Computed values

Compound	Case	Method	Remark	Segregation energy from a substitutional site in bulk Cu (negative if bound) [eV]
Be at the Cu/TiN coincidence phase boundary with (111) planes facing each other and N-terminated TiN	substituting for Cu 0.2 Å from the interface plane, towards the TiN, one solute atom per 0.66 nm², matched at 4:3 surface cells, rotated by 30°, TiN strained by -2.4% and -2.4%	r2SCAN meta-GGA	not checked against measurements; an idealized interface, with no sites tried inside the TiN; the solute relaxes over 1 Å off that site	-0.91